Relaxed structures from a DFT study of interstitial Na at the threading mixed (a+c) dislocation in GaN (P63mc)

They can include metastable forms and reference structures, such as a clean host or a free molecule. Learned potentials proposed many of the starting structures, and made any amorphous part.

The defect in the dipole's cell (Ga336N336Na, charge -1), relaxed in r2SCAN:
673
Lattice="19.2073 -19.3712 2.4399 18.9034 19.3712 -3.2153 0 0 10.3674" pbc="T T T"
N 13.814 11.983 -1.982
N 21.744 9.21 -1.768
N 17.032 11.964 -1.784
N 23.378 11.989 -1.779
N 20.227 11.972 -1.718
N 15.631 14.809 -1.649
N 18.825 14.753 -1.588
N 21.985 14.757 -1.602
Ga 28.058 7.446 -1.535
Ga 13.733 10.11 -1.443
Ga 26.475 10.159 -1.381
N 20.672 17.535 -1.392
N 17.496 17.563 -1.379
Ga 15.325 7.264 -1.339
Ga 26.627 4.717 -1.178
Ga 24.93 7.422 -1.223
Ga 16.942 10.092 -1.212
Ga 23.33 10.153 -1.175
Ga 15.422 12.912 -1.184
Ga 24.973 12.913 -1.176
Ga 18.571 7.335 -1.124
Ga 21.775 7.384 -1.091
Ga 20.153 10.122 -1.119
Ga 18.638 12.885 -1.061
Ga 21.823 12.902 -1.058
Ga 23.504 4.655 -0.979
Ga 28.589 2.085 -0.879
Ga 20.334 4.608 -0.934
Ga 17.251 15.682 -0.907
Ga 20.431 15.67 -0.889
Ga 25.413 1.942 -0.779
Ga 22.268 1.873 -0.693
Ga 19.118 18.446 -0.67
Ga 35.355 0.953 -0.611
Ga 32.2 1.212 -0.646
N 32.581 4.771 -0.397
N 7.098 4.651 -0.27
Ga 28.96 -3.303 -0.1
Ga 12.848 0.54 -0.135
Ga 34.172 3.757 -0.132
N 10.371 4.582 -0.093
Ga 9.892 0.846 0.037
N 8.88 7.41 -0.045
Ga 3.593 0.923 0.071
Ga 6.752 0.918 0.052
N 29.564 4.801 0.224
N 10.553 10.223 0.151
Ga 16.773 -3.803 0.287
Ga 5.463 3.704 0.273
Ga 8.669 3.673 0.344
N 12.14 7.317 0.264
N 13.75 4.394 0.436
N 27.996 7.471 0.404
N 31.725 -4.536 0.476
Ga 7.227 6.485 0.461
N 13.773 10.132 0.519
Ga 11.94 3.579 0.575
N 15.355 7.255 0.63
N 26.429 10.183 0.563
N 12.209 -4.777 0.715
Ga 31.195 4.076 0.686
Ga 10.441 6.423 0.666
N 24.905 7.421 0.722
Ga 15.402 -6.595 0.811
N 26.595 4.699 0.763
N 18.585 7.318 0.837
N 16.959 10.098 0.75
N 20.148 10.127 0.836
N 23.306 10.165 0.775
N 15.444 12.938 0.778
N 24.928 12.947 0.772
N 10.66 -7.443 0.872
N 17.125 4.492 0.922
Ga 29.621 6.602 0.854
N 21.771 7.375 0.861
Ga 12.105 9.207 0.931
N 18.63 12.906 0.897
N 21.795 12.926 0.894
Ga 31.386 -6.335 1.011
N 20.353 4.579 1.024
N 23.507 4.636 0.969
Ga 28.039 9.27 1.043
N 17.238 15.723 1.041
N 33.504 -1.719 1.074
N 28.632 2.021 1.068
Ga 13.69 6.285 1.056
N 20.397 15.706 1.063
N 7.578 -7.391 1.233
Ga 13.849 -4.062 1.172
N 25.434 1.916 1.172
Ga 13.753 12.023 1.216
Ga 12.291 -6.589 1.322
N 9.246 -4.67 1.266
N 30.278 -0.523 1.301
N 35.37 1.003 1.347
N 32.24 1.305 1.291
N 15.99 1.645 1.331
N 19.139 1.781 1.298
N 22.29 1.845 1.262
Ga 28.2 3.846 1.347
Ga 26.516 6.535 1.28
Ga 15.319 9.144 1.252
Ga 24.904 9.247 1.332
N 19.085 18.49 1.283
N 27.242 -0.754 1.423
Ga 16.973 6.382 1.42
Ga 18.548 9.182 1.439
Ga 16.997 11.956 1.436
Ga 10.712 -9.246 1.483
N 6.198 -4.61 1.508
Ga 33.187 -3.632 1.453
N 24.157 -0.901 1.516
Ga 20.206 6.443 1.544
Ga 23.382 6.485 1.496
Ga 21.747 9.219 1.464
Ga 20.209 11.965 1.51
Ga 23.379 11.987 1.455
Ga 15.569 14.775 1.534
N 11.206 -1.987 1.556
N 21.023 -0.957 1.595
Ga 15.572 3.52 1.564
Ga 25.121 3.76 1.621
Ga 18.79 14.737 1.631
Ga 21.963 14.743 1.628
N 29.07 -3.376 1.704
N 8.078 -1.848 1.69
N 14.747 -1.367 1.682
N 17.867 -1.053 1.685
Ga 18.798 3.649 1.721
Ga 21.986 3.703 1.726
Ga 9.188 -6.508 1.775
Ga 10.847 -3.825 1.845
N 26.063 -3.653 1.793
N 4.928 -1.83 1.78
Ga 35.155 -0.885 1.796
N 12.825 0.572 1.795
N 34.152 3.843 1.803
Ga 17.473 17.526 1.84
Ga 20.645 17.513 1.834
N 22.94 -3.705 1.851
Ga 32.086 -0.643 1.856
Ga 27.089 1.093 1.871
Ga 30.338 1.43 1.933
N 19.824 -3.749 1.966
N 3.618 0.945 2.025
N 6.774 0.944 2.006
N 9.904 0.886 1.988
Ga 20.772 0.914 2.023
Ga 23.924 0.965 1.956
N 23.085 -14.723 2.128
N 21.607 -6.496 2.137
N 24.799 -6.465 2.098
Ga 7.797 -3.707 2.141
Ga 28.91 -1.572 2.135
Ga 17.644 0.833 2.072
Ga 33.85 1.985 2.112
N 19.912 -14.73 2.192
N 24.841 -11.964 2.248
N 23.271 -9.233 2.231
N 28.064 -6.402 2.24
N 16.749 -3.885 2.222
Ga 25.8 -1.774 2.21
Ga 14.647 0.579 2.233
N 5.488 3.725 2.231
N 21.639 -11.988 2.259
N 20.095 -9.259 2.332
N 26.498 -9.192 2.303
N 18.466 -6.547 2.337
Ga 4.678 -3.69 2.278
Ga 22.655 -1.835 2.292
N 8.699 3.705 2.306
N 16.79 -14.677 2.377
N 18.482 -11.983 2.418
Ga 19.514 -1.885 2.388
Ga 12.874 -1.395 2.393
Ga 9.718 -0.999 2.387
N 7.25 6.499 2.422
Ga 27.781 -4.478 2.538
Ga 16.37 -2.04 2.505
Ga 3.381 -0.92 2.515
Ga 6.545 -0.925 2.465
N 11.968 3.601 2.53
N 31.079 3.769 2.498
Ga 19.633 -18.454 2.55
N 16.944 -9.268 2.597
Ga 21.437 -4.629 2.625
Ga 24.571 -4.582 2.556
N 10.475 6.435 2.633
Ga 21.493 -15.684 2.732
N 15.348 -11.948 2.735
N 15.343 -6.568 2.75
Ga 11.567 1.706 2.717
Ga 8.397 1.826 2.736
Ga 5.231 1.858 2.725
Ga 18.349 -15.69 2.84
Ga 23.238 -12.903 2.849
Ga 23.232 -7.374 2.792
Ga 26.456 -7.303 2.846
Ga 18.362 -4.693 2.819
Ga 2.064 1.845 2.751
Ga 32.687 4.674 2.849
N 29.56 6.541 2.791
Ga 20.074 -12.927 2.934
Ga 21.704 -10.158 2.916
Ga 24.888 -10.114 2.894
Ga 20.083 -7.42 2.913
N 12.14 9.19 2.906
N 13.8 -9.248 2.993
N 31.438 -6.323 2.95
N 13.728 -3.78 2.989
Ga 7.115 4.628 2.952
N 13.748 6.288 3.035
N 27.991 9.242 2.983
Ga 18.559 -10.176 3.098
Ga 28.105 -10.087 3.05
Ga 10.37 4.54 3.118
Ga 16.948 -12.904 3.165
N 12.22 -11.902 3.178
Ga 16.97 -7.452 3.21
Ga 29.749 -7.234 3.218
N 26.463 6.493 3.223
Ga 8.868 7.403 3.169
N 15.373 9.116 3.221
N 13.859 11.945 3.187
N 12.228 -6.531 3.261
Ga 15.313 -4.731 3.307
N 28.105 3.755 3.285
N 24.879 9.23 3.278
Ga 15.425 -10.156 3.429
N 10.655 -9.211 3.424
N 33.232 -3.552 3.408
N 17.007 6.356 3.384
N 23.352 6.455 3.444
N 18.575 9.169 3.398
N 21.747 9.207 3.415
Ga 10.518 10.233 3.355
N 17.054 11.945 3.401
N 23.383 11.987 3.404
N 15.538 3.516 3.513
Ga 29.71 4.742 3.471
N 20.202 6.418 3.499
Ga 12.091 7.298 3.47
N 20.238 11.965 3.465
N 15.802 14.765 3.492
Ga 13.845 -12.816 3.576
N 25.059 3.712 3.566
Ga 28.059 7.445 3.648
N 18.882 14.744 3.588
N 22.005 14.754 3.579
Ga 13.85 -7.455 3.654
N 9.128 -6.465 3.718
N 35.141 -0.831 3.749
N 18.767 3.615 3.679
N 21.94 3.662 3.679
Ga 13.771 4.414 3.665
Ga 13.747 10.089 3.714
N 10.749 -3.74 3.779
N 32.093 -0.614 3.799
N 27.024 1.048 3.826
Ga 15.329 7.255 3.841
Ga 26.476 10.159 3.802
N 20.683 17.536 3.791
N 17.518 17.562 3.803
Ga 12.282 -10.117 3.851
N 23.861 0.918 3.911
N 30.282 1.337 3.877
Ga 12.362 -4.732 3.962
Ga 31.462 -4.326 4.025
N 17.596 0.789 4.022
N 20.718 0.864 3.975
Ga 26.625 4.718 4.006
Ga 24.931 7.422 3.96
Ga 16.949 10.08 3.969
Ga 23.332 10.152 4.009
Ga 15.45 12.897 3.983
Ga 24.977 12.913 4.007
Ga 10.728 -7.423 4.118
N 7.73 -3.656 4.086
N 28.823 -1.598 4.06
N 33.848 2.066 4.064
Ga 17.09 4.54 4.136
Ga 18.574 7.33 4.059
Ga 21.776 7.383 4.092
Ga 20.157 10.118 4.063
Ga 18.652 12.88 4.117
Ga 21.829 12.9 4.123
N 4.628 -3.648 4.226
N 22.591 -1.888 4.245
N 25.73 -1.822 4.166
N 14.607 0.548 4.165
Ga 20.334 4.607 4.249
Ga 23.502 4.657 4.204
N 19.456 -1.942 4.341
Ga 33.493 -1.769 4.282
N 12.82 -1.324 4.327
N 9.66 -0.946 4.346
Ga 28.58 2.082 4.298
Ga 17.34 15.679 4.269
Ga 20.462 15.669 4.293
N 6.49 -0.877 4.42
Ga 25.407 1.948 4.401
N 19.653 -18.426 4.506
Ga 7.605 -7.391 4.475
Ga 9.278 -4.695 4.51
N 24.523 -4.628 4.508
N 27.686 -4.567 4.481
N 16.364 -2.122 4.454
N 3.334 -0.878 4.469
Ga 32.192 1.233 4.511
Ga 19.117 1.823 4.525
Ga 22.266 1.873 4.49
Ga 19.133 18.45 4.512
N 21.375 -4.677 4.573
Ga 30.282 -0.547 4.571
Ga 35.349 0.954 4.569
Ga 15.972 1.719 4.554
N 21.511 -15.663 4.685
N 23.203 -7.397 4.747
Ga 6.192 -4.625 4.744
Ga 24.142 -0.875 4.745
Ga 27.227 -0.733 4.659
N 11.504 1.79 4.674
N 2.019 1.887 4.704
N 5.189 1.897 4.68
N 8.359 1.874 4.692
N 18.356 -15.658 4.789
N 23.246 -12.89 4.804
N 26.449 -7.34 4.811
N 18.277 -4.755 4.761
Ga 29.253 -3.447 4.839
Ga 11.155 -2.074 4.791
Ga 21.006 -0.922 4.824
N 32.581 4.773 4.787
N 20.066 -12.913 4.883
N 21.686 -10.16 4.866
N 24.891 -10.118 4.853
N 20.032 -7.444 4.86
Ga 8.048 -1.881 4.917
Ga 14.721 -1.286 4.921
Ga 17.851 -0.994 4.909
N 7.097 4.651 4.914
N 18.521 -10.177 5.042
N 28.134 -10.093 5.019
Ga 26.093 -3.618 5.035
Ga 4.901 -1.851 5.009
Ga 12.848 0.54 5.049
N 16.92 -12.88 5.106
Ga 22.934 -3.675 5.082
Ga 34.174 3.762 5.05
N 10.371 4.58 5.09
N 8.881 7.409 5.138
N 16.897 -7.485 5.151
N 29.785 -7.248 5.199
N 15.189 -4.825 5.243
Ga 19.818 -3.712 5.201
Ga 9.892 0.846 5.221
Ga 6.75 0.918 5.236
Ga 18.104 -17.522 5.258
Ga 24.791 -6.424 5.317
Ga 3.592 0.923 5.253
N 10.558 10.219 5.332
Ga 19.964 -14.765 5.427
Ga 23.12 -14.748 5.357
N 15.368 -10.173 5.37
Ga 21.611 -6.467 5.368
Ga 28.041 -6.338 5.45
N 29.564 4.8 5.409
N 12.14 7.311 5.447
N 13.78 -12.852 5.515
Ga 21.67 -11.995 5.492
Ga 24.852 -11.967 5.474
Ga 23.281 -9.216 5.46
Ga 26.488 -9.172 5.524
Ga 16.774 -3.803 5.47
Ga 5.462 3.704 5.456
Ga 8.669 3.672 5.528
Ga 16.865 -14.727 5.616
Ga 20.123 -9.248 5.569
N 13.773 -7.491 5.593
Ga 18.49 -6.519 5.578
N 13.75 4.39 5.62
Ga 7.227 6.484 5.644
N 27.996 7.471 5.588
Ga 18.535 -12.001 5.657
N 13.787 10.088 5.691
N 26.429 10.183 5.746
N 12.219 -10.145 5.79
Ga 16.993 -9.278 5.839
Ga 11.939 3.577 5.758
N 15.36 7.242 5.813
N 12.211 -4.777 5.898
N 31.994 -4.584 5.86
Ga 31.196 4.077 5.871
N 26.597 4.696 5.948
Ga 10.439 6.419 5.85
N 24.906 7.42 5.906
N 16.961 10.091 5.935
Ga 15.415 -11.985 5.977
Ga 15.402 -6.596 5.995
Ga 29.62 6.602 6.038
N 18.586 7.315 6.021
N 21.772 7.375 6.045
N 20.15 10.125 6.019
N 23.306 10.165 5.959
N 15.45 12.933 5.965
N 24.929 12.947 5.956
N 10.662 -7.443 6.056
Ga 31.5 -6.351 6.149
N 17.127 4.488 6.106
Ga 12.103 9.192 6.116
N 18.637 12.906 6.078
N 21.797 12.926 6.077
Ga 13.858 -9.28 6.237
N 20.353 4.578 6.208
N 23.506 4.637 6.153
Ga 13.69 6.279 6.241
Ga 28.039 9.27 6.227
N 17.281 15.724 6.229
N 20.411 15.708 6.247
N 33.538 -1.721 6.255
N 28.63 2.009 6.253
Ga 12.289 -11.942 6.42
N 7.58 -7.392 6.416
N 9.25 -4.67 6.449
Ga 13.85 -4.061 6.355
N 22.287 1.845 6.446
N 25.428 1.919 6.357
Ga 15.334 9.117 6.442
Ga 13.82 11.902 6.424
Ga 12.292 -6.589 6.505
N 30.311 -0.575 6.51
N 35.374 1.008 6.532
N 32.241 1.337 6.464
N 15.989 1.644 6.515
N 19.138 1.78 6.482
Ga 28.204 3.841 6.529
Ga 26.518 6.534 6.464
Ga 24.905 9.246 6.516
N 19.093 18.493 6.466
Ga 33.476 -3.681 6.583
N 27.196 -0.736 6.603
Ga 16.977 6.375 6.605
Ga 18.553 9.178 6.624
Ga 21.749 9.219 6.648
Ga 17.013 11.948 6.619
Ga 23.381 11.986 6.639
Ga 10.713 -9.246 6.667
N 6.206 -4.611 6.69
N 11.207 -1.987 6.74
N 24.143 -0.899 6.698
Ga 15.572 3.518 6.748
Ga 20.207 6.442 6.728
Ga 23.382 6.485 6.68
Ga 20.214 11.963 6.694
N 29.018 -3.381 6.772
N 21.018 -0.957 6.779
Ga 25.12 3.762 6.806
Ga 18.821 14.731 6.825
Ga 21.973 14.742 6.814
Ga 15.677 14.771 6.766
N 8.08 -1.848 6.873
N 14.746 -1.367 6.865
N 17.864 -1.054 6.869
Ga 18.798 3.647 6.905
Ga 21.985 3.703 6.91
Ga 9.19 -6.508 6.959
Ga 10.849 -3.825 7.028
N 22.934 -3.704 7.034
N 26.052 -3.647 6.989
N 4.934 -1.83 6.963
Ga 35.182 -0.881 6.975
Ga 32.166 -0.546 7.016
N 12.825 0.572 6.978
N 34.153 3.851 6.987
Ga 17.489 17.534 7.033
Ga 20.652 17.514 7.021
N 19.822 -3.75 7.149
Ga 23.919 0.967 7.139
Ga 27.077 1.106 7.058
Ga 30.33 1.418 7.115
N 18.062 -17.469 7.213
Ga 28.807 -1.582 7.224
N 3.62 0.946 7.209
N 6.776 0.945 7.19
N 9.905 0.887 7.171
Ga 20.77 0.914 7.207
N 23.085 -14.723 7.312
N 21.607 -6.496 7.321
N 24.8 -6.466 7.278
Ga 7.802 -3.707 7.325
Na 31.08 -2.979 7.273
Ga 17.643 0.833 7.256
Ga 33.861 2 7.3
N 19.912 -14.73 7.376
N 21.639 -11.988 7.443
N 24.841 -11.964 7.432
N 23.272 -9.234 7.414
N 28.069 -6.397 7.423
N 16.748 -3.885 7.405
Ga 25.77 -1.773 7.395
Ga 14.646 0.579 7.416
N 5.488 3.726 7.414
N 20.095 -9.259 7.516
N 26.5 -9.192 7.487
N 18.466 -6.547 7.521
Ga 4.69 -3.69 7.461
Ga 22.646 -1.836 7.476
N 8.699 3.706 7.49
N 16.792 -14.674 7.56
N 18.483 -11.982 7.602
Ga 19.51 -1.885 7.572
Ga 12.874 -1.395 7.577
Ga 9.72 -0.998 7.571
Ga 6.549 -0.924 7.649
N 7.249 6.499 7.605
Ga 19.63 -18.456 7.732
Ga 24.561 -4.586 7.73
Ga 27.781 -4.46 7.675
Ga 16.368 -2.04 7.689
Ga 3.388 -0.919 7.699
N 11.968 3.602 7.714
N 31.079 3.768 7.682
N 16.944 -9.268 7.781
Ga 21.433 -4.63 7.808
N 10.475 6.437 7.817
Ga 21.493 -15.685 7.915
N 15.348 -11.947 7.919
N 15.343 -6.568 7.933
Ga 11.567 1.707 7.901
Ga 2.067 1.847 7.934
Ga 8.398 1.827 7.919
Ga 5.233 1.858 7.909
Ga 18.349 -15.689 8.023
Ga 23.238 -12.903 8.033
Ga 23.232 -7.374 7.974
Ga 26.455 -7.301 8.023
Ga 18.361 -4.693 8.002
Ga 32.685 4.677 8.034
N 29.559 6.541 7.974
Ga 20.074 -12.927 8.117
Ga 21.704 -10.158 8.099
Ga 24.889 -10.114 8.077
Ga 20.083 -7.42 8.096
N 31.485 -6.427 8.13
Ga 7.115 4.627 8.135
N 12.138 9.196 8.089
Ga 28.104 -10.091 8.233
N 13.8 -9.248 8.177
N 13.728 -3.78 8.173
N 13.747 6.291 8.218
N 27.99 9.242 8.167
Ga 16.948 -12.902 8.349
Ga 18.559 -10.176 8.281
Ga 10.371 4.541 8.302
N 12.22 -11.901 8.361
Ga 16.97 -7.452 8.393
Ga 29.719 -7.257 8.391
N 12.228 -6.53 8.444
N 26.463 6.492 8.407
Ga 8.866 7.402 8.354
N 15.36 9.131 8.409
Ga 15.312 -4.732 8.491
N 33.352 -3.564 8.547
N 28.107 3.75 8.467
N 24.878 9.231 8.461
Ga 10.51 10.228 8.544
Ga 15.424 -10.156 8.613
N 10.655 -9.211 8.608
N 17.003 6.362 8.569
N 23.352 6.455 8.628
N 18.568 9.176 8.583
N 15.538 3.517 8.696
Ga 29.71 4.743 8.654
N 20.2 6.42 8.683
Ga 12.092 7.302 8.657
Ga 13.845 -12.814 8.76
Ga 13.85 -7.455 8.838
N 25.063 3.707 8.751
N 9.128 -6.465 8.902
N 35.15 -0.837 8.932
N 18.766 3.616 8.864
N 21.941 3.662 8.863
Ga 13.773 4.417 8.85
Ga 12.282 -10.117 9.035
N 10.75 -3.739 8.962
N 32.098 -0.65 8.961
N 27.041 1.035 9.014
Ga 32.013 -4.829 9.07
Ga 12.362 -4.732 9.146
N 23.866 0.917 9.095
N 30.287 1.323 9.052
N 28.864 -1.657 9.212
N 17.597 0.789 9.205
N 20.72 0.865 9.16
N 33.846 2.055 9.249
Ga 10.728 -7.423 9.301
N 7.732 -3.656 9.27
N 14.608 0.549 9.349
Ga 17.089 4.543 9.321
N 4.632 -3.647 9.411
N 22.596 -1.888 9.429
N 25.741 -1.821 9.353
N 19.457 -1.942 9.525
Ga 33.517 -1.765 9.493
N 12.821 -1.324 9.511
N 9.661 -0.946 9.53
N 27.709 -4.57 9.648
N 16.365 -2.121 9.638
N 6.491 -0.877 9.604
N 19.657 -18.423 9.688
Ga 7.605 -7.391 9.659
Ga 9.279 -4.695 9.694
N 24.515 -4.639 9.685
N 3.338 -0.877 9.652
Ga 30.283 -0.538 9.746
Ga 15.972 1.719 9.738
Ga 19.118 1.823 9.709
N 21.373 -4.678 9.757
N 21.512 -15.662 9.869
N 23.199 -7.399 9.93
N 18.276 -4.755 9.945
Ga 6.195 -4.625 9.929
Ga 24.144 -0.872 9.935
Ga 27.237 -0.735 9.859
N 11.505 1.791 9.858
N 2.021 1.888 9.888
N 5.19 1.898 9.864
N 8.36 1.875 9.875
N 18.357 -15.656 9.973
N 23.246 -12.89 9.987
N 21.685 -10.16 10.05
N 24.89 -10.118 10.036
N 20.03 -7.445 10.043
N 26.441 -7.338 9.99
Ga 11.155 -2.074 9.975
Ga 21.008 -0.921 10.009
N 20.066 -12.912 10.066
Ga 8.049 -1.881 10.101
Ga 14.722 -1.285 10.105
Ga 17.852 -0.993 10.093
N 18.521 -10.177 10.226
N 28.13 -10.095 10.201
Ga 26.054 -3.625 10.213
Ga 4.904 -1.851 10.193
N 16.92 -12.878 10.29
N 16.896 -7.485 10.335
Ga 22.928 -3.675 10.268
Ga 18.109 -17.519 10.441
N 29.755 -7.258 10.363
N 15.188 -4.825 10.427
Ga 19.817 -3.712 10.385
Ga 23.121 -14.748 10.541
Ga 24.783 -6.432 10.507
Ga 19.965 -14.764 10.61
N 15.367 -10.172 10.553
Ga 23.278 -9.217 10.644
Ga 21.608 -6.468 10.552
Ga 28.029 -6.362 10.649
N 13.779 -12.85 10.699
Ga 21.67 -11.995 10.676
Ga 24.851 -11.967 10.658
Ga 26.484 -9.174 10.708
Ga 16.868 -14.724 10.801
Ga 18.535 -12 10.841
Ga 20.122 -9.248 10.753
N 13.772 -7.49 10.777
Ga 18.489 -6.519 10.762
N 12.218 -10.144 10.974
Ga 16.992 -9.278 11.023
Ga 15.415 -11.984 11.161
Ga 13.857 -9.28 11.421
Ga 12.288 -11.941 11.604
N 18.064 -17.471 12.396
